Simulation summary

We ran PET-OMAD-S (machine-learned potential) on BaPbZr2O6 (barium lead zirconium oxide) (space group I4mm, tetragonal) (biaxially strained by +1.6% in the (001) plane) and found that its strain energy E_s is 6.129 meV atom⁻¹ and its direction-averaged in-plane stress σ_ip (positive for tension) is 4.173 GPa.
When SrGa2HfO6 (strontium gallium hafnium oxide) (space group R32, rhombohedral) is calculated with GGA-PBEsol, the calculated density is 7.558 g/cm³, the average nearest-neighbour interatomic distance is 2.004 Å, the cell parameter a is 5.417 Å, the c is 13.01 Å and the mean Ga-site bond distance (CN = 6) is 1.979 Å.